Simulation summary

Formula & Symmetry & Case & Method & Result \\
\hline
LiBe$_2$BO$_4$ & No. 82 & temperature: 300 & DFT (r2SCAN) & lattice thermal conductivity in its best direction at 300 K by the Boltzmann equation in r2SCAN 96.66 W/(m K); mean lattice thermal conductivity with one isotope of each element at 300 K by the Boltzmann equation in r2SCAN 96.80 W/(m K); share of the heat-carrying phonons' scattering that is by four-phonon collisions at 300 K by the Boltzmann equation in r2SCAN 2.4 %; free path beyond which half of the heat is carried at 300 K by the Boltzmann equation in r2SCAN 94.8 nm; lattice thermal conductivity along a at 300 K by the Boltzmann equation in r2SCAN 96.66 W/(m K); lattice thermal conductivity along b at 300 K by the Boltzmann equation in r2SCAN 96.66 W/(m K) \\
Mg$_2$CuGa$_4$ & No. 123 & - & DFT (r2SCAN) & energy of formation -0.06 eV/atom \\
CaLaC$_4$ & No. 141 & - & DFT (r2SCAN) & bulk modulus 81 GPa \\
AgTe & No. 225 & - & r²SCAN+rVV10 & shear modulus 20 GPa; Young's modulus 56 GPa \\
half-Heusler TiNiGe & F-43m & - & DFT (r2SCAN) & calculated band gap 0.74 eV \\
PdRe$_2$O$_8$ & No. 70 & - & vdW-DF3-opt2 & volume 15.9 Å³/atom \\
K$_3$SbTe$_3$ & No. 198 & temperature: 600, bands: hse06, doping: 21 & Boltzmann transport at a constant relaxation time (r²SCAN's bands fitted to HSE06's, with spin-orbit coupling) & Seebeck coefficient with 10²¹ holes per cm³ at 600 K from the bands alone 120 μV/K; conductivity mass with 10²¹ holes per cm³ at 600 K 7.56 mₑ; complexity factor with 10²¹ holes per cm³ at 600 K 0.2; peak power factor with holes at 600 K for 10 fs 7.0 μW/(cm K²); peak power factor with holes at 600 K for 10 fs along the best axis 7.0 μW/(cm K²); ratio of the best axis's peak power factor with holes at 600 K to the worst axis's at that doping 1.0 \\
ThMn$_3$NiP$_{12}$ & No. 148 & - & DFT (r2SCAN) & bulk modulus 154 GPa \\
Ra$_2$Pd$_2$Au & No. 64 & - & DFT (PBEsol) & shear modulus 18 GPa; Young's modulus 48 GPa \\
PrCu2Ga3 & P6/mmm & - & DFT (r2SCAN) & phonon-limited resistivity at 300 K along the best direction in r2SCAN 17.09 μΩ cm; ratio of the highest to the lowest resistivity by direction in r2SCAN 1.07; phonon-limited resistivity at 77 K by Ziman's formula in r2SCAN 3.42 μΩ cm; rise of the phonon-limited resistivity with temperature at 300 K in r2SCAN 0.350 % per K; Drude lifetime of the electrons at 300 K 10.9 fs; plasma energy in r2SCAN 5.00 eV \\
BaZn2Ga2P4 & P4/m & temperature: 300 & Boltzmann equation in PET-MAD, on a structure that the potential relaxed and DFT didn't & mean lattice thermal conductivity at 300 K by the Boltzmann equation in a learned potential 0.98 W/(m K); lattice thermal conductivity in its best direction at 300 K by the Boltzmann equation in a learned potential 1.77 W/(m K); lattice thermal conductivity in its worst direction at 300 K by the Boltzmann equation in a learned potential 0.58 W/(m K); ratio of the best direction's lattice thermal conductivity to the worst's at 300 K by the Boltzmann equation in a learned potential 3.04; mean lattice thermal conductivity with one isotope of each element at 300 K by the Boltzmann equation in a learned potential 0.98 W/(m K); mean width of the phonons, as a share of their frequency, at 300 K by the Boltzmann equation in a learned potential 5.56 % \\
(OF$_2$)(SF$_6$) & No. 1 & - & HSE06+D3 & calculated least direct gap 6.56 eV; density 2.19 g/cm³; energy above competing phases 25 meV/atom \\